With DFT (LDA), we obtain for C₁₅H₇Cl₂N₄O₂ (P2₁/c) a calculated minimum vertical band gap of 0.339 eV. Calculations on Mg₄Cd₂STe₅ (P3m1) with PET-MAD-S 1.6 (machine-learned potential) yield a ΔHf of -0.85 eV atom⁻¹.